With DFT-r2SCAN, we obtain for intermetallic Mg$_2$RuIrSn$_4$ (No. 38) a C$_{abs}$/V of a small sphere in water (400–700 nm) of 12 μm²/μm³ and a C$_{abs}$/V of a small sphere in water (700–1350 nm) of 6.1 μm²/μm³.
Calculations on intermetallic Zr$_2$FeCo (No. 123) with DFT-r2SCAN yield a C$_{abs}$/V of a small sphere in water (400–700 nm) of 11 μm²/μm³ and a C$_{abs}$/V of a small sphere in water (700–1350 nm) of 6.0 μm²/μm³.
Calculations on intermetallic Cu$_3$Al (No. 123) with DFT-r2SCAN yield a C$_{abs}$/V of a small sphere in water (400–700 nm) of 25 μm²/μm³ and a C$_{abs}$/V of a small sphere in water (700–1350 nm) of 0.75 μm²/μm³.
With DFT-r2SCAN, we obtain for intermetallic Mg$_{13}$Al$_{14}$ (No. 229) a C$_{abs}$/V of a small sphere in water (400–700 nm) of 3.8 μm²/μm³ and a C$_{abs}$/V of a small sphere in water (700–1350 nm) of 1.1 μm²/μm³.
With DFT-r2SCAN, we obtain for intermetallic Sc$_4$PdCu$_2$In (No. 166) a C$_{abs}$/V of a small sphere in water (400–700 nm) of 22 μm²/μm³ and a C$_{abs}$/V of a small sphere in water (700–1350 nm) of 9.7 μm²/μm³.
With DFT-r2SCAN, we obtain for DyNiSi$_2$ (dysprosium nickel silicide) (No. 63) a C$_{abs}$/V of a small sphere in water (400–700 nm) of 15 μm²/μm³ and a C$_{abs}$/V of a small sphere in water (700–1350 nm) of 7.6 μm²/μm³.
With DFT-r2SCAN, we obtain for intermetallic PtCu$_2$Al$_6$ (No. 71) a C$_{abs}$/V of a small sphere in water (400–700 nm) of 23 μm²/μm³ and a C$_{abs}$/V of a small sphere in water (700–1350 nm) of 1.7 μm²/μm³.
With DFT-r2SCAN, we obtain for intermetallic Y$_6$Ag$_{16}$Al$_7$ (No. 225) a C$_{abs}$/V of a small sphere in water (400–700 nm) of 26 μm²/μm³ and a C$_{abs}$/V of a small sphere in water (700–1350 nm) of 4.4 μm²/μm³.
With DFT-r2SCAN, we obtain for Ta4Zn5 (I4/mmm) a C$_{abs}$/V of a small sphere in water (400–700 nm) of 13 μm²/μm³ and a C$_{abs}$/V of a small sphere in water (700–1350 nm) of 4.8 μm²/μm³.
Calculations on intermetallic CaZn$_9$In$_2$ (No. 166) with DFT-r2SCAN yield a C$_{abs}$/V of a small sphere in water (400–700 nm) of 6.2 μm²/μm³ and a C$_{abs}$/V of a small sphere in water (700–1350 nm) of 2.0 μm²/μm³.
With DFT-r2SCAN, we obtain for Hf8C3P2N3 (P-3m1) a C$_{abs}$/V of a small sphere in water (400–700 nm) of 22 μm²/μm³ and a C$_{abs}$/V of a small sphere in water (700–1350 nm) of 5.5 μm²/μm³.
With DFT-r2SCAN, we obtain for Rh7Sb (Fm-3m) a C$_{abs}$/V of a small sphere in water (400–700 nm) of 11 μm²/μm³ and a C$_{abs}$/V of a small sphere in water (700–1350 nm) of 2.4 μm²/μm³.
Calculations on Rh$_3$PtGe$_2$ (rhodium platinum germanide) (No. 26) with DFT-r2SCAN yield a C$_{abs}$/V of a small sphere in water (400–700 nm) of 15 μm²/μm³ and a C$_{abs}$/V of a small sphere in water (700–1350 nm) of 4.1 μm²/μm³.
With DFT-r2SCAN, we obtain for intermetallic BaAgAu$_4$Sn$_2$ (No. 166) a C$_{abs}$/V of a small sphere in water (400–700 nm) of 18 μm²/μm³ and a C$_{abs}$/V of a small sphere in water (700–1350 nm) of 2.7 μm²/μm³.
Calculations on intermetallic V$_2$FePt (No. 123) with DFT-r2SCAN yield a C$_{abs}$/V of a small sphere in water (400–700 nm) of 11 μm²/μm³ and a C$_{abs}$/V of a small sphere in water (700–1350 nm) of 4.5 μm²/μm³.
Calculations on intermetallic Tl$_8$Pb (No. 139) with DFT-r2SCAN yield a C$_{abs}$/V of a small sphere in water (400–700 nm) of 12 μm²/μm³ and a C$_{abs}$/V of a small sphere in water (700–1350 nm) of 2.9 μm²/μm³.
Calculations on As$_2$Te (No. 164) with r2SCAN+rVV10 yield a C$_{abs}$/V of a small sphere in water (400–700 nm) of 6.5 μm²/μm³ and a C$_{abs}$/V of a small sphere in water (700–1350 nm) of 1.9 μm²/μm³.
With DFT-r2SCAN, we obtain for Pr$_2$CBr (No. 194) a C$_{abs}$/V of a small sphere in water (400–700 nm) of 12 μm²/μm³ and a C$_{abs}$/V of a small sphere in water (700–1350 nm) of 12 μm²/μm³.
Calculations on intermetallic HfAu$_6$Zn (No. 12) with DFT-r2SCAN yield a C$_{abs}$/V of a small sphere in water (400–700 nm) of 15 μm²/μm³ and a C$_{abs}$/V of a small sphere in water (700–1350 nm) of 3.9 μm²/μm³.
With DFT-r2SCAN, we obtain for intermetallic Ca$_3$Au$_2$ (No. 148) a C$_{abs}$/V of a small sphere in water (400–700 nm) of 55 μm²/μm³ and a C$_{abs}$/V of a small sphere in water (700–1350 nm) of 5.2 μm²/μm³.
With r2SCAN+rVV10, we obtain for Ba$_2$Bi$_3$Sb$_2$ (barium bismuth antimonide) (No. 12) a C$_{abs}$/V of a small sphere in water (400–700 nm) of 15 μm²/μm³ and a C$_{abs}$/V of a small sphere in water (700–1350 nm) of 5.0 μm²/μm³.
Calculations on Ba2CaPd3Bi4 (P-4m2) with r2SCAN+rVV10 yield a C$_{abs}$/V of a small sphere in water (400–700 nm) of 17 μm²/μm³ and a C$_{abs}$/V of a small sphere in water (700–1350 nm) of 12 μm²/μm³.
With DFT-r2SCAN, we obtain for intermetallic ScZrGa$_2$ (No. 38) a C$_{abs}$/V of a small sphere in water (400–700 nm) of 18 μm²/μm³ and a C$_{abs}$/V of a small sphere in water (700–1350 nm) of 6.9 μm²/μm³.
With DFT-r2SCAN, we obtain for TiSnBi (Fddd) a C$_{abs}$/V of a small sphere in water (400–700 nm) of 10 μm²/μm³ and a C$_{abs}$/V of a small sphere in water (700–1350 nm) of 4.0 μm²/μm³.